DFT results

crystal  symmetry  system  theory  remark  Sb 3d core-level binding energy shift from the defect-free crystal [eV]  initial-state component of the antimony 3d XPS chemical shift, referenced to the defect-free host [eV]  final-state term of the Sb 3d CLS (referenced to the defect-free bulk) [eV]
zinc-blende gallium antimonide  No. 216  hydrogen–vacancy defect pair (H$_{i}$–v$_{Sb}$), charge 0, atom: Sb with 4 Ga at 2.61 to 2.69 Å, 4.4 Å from the defect  r²SCAN ΔSCF  such values missed their lab check, which had only other elements; one k-point can split like atoms by about 0.3 eV  0.13  0.14  -0.01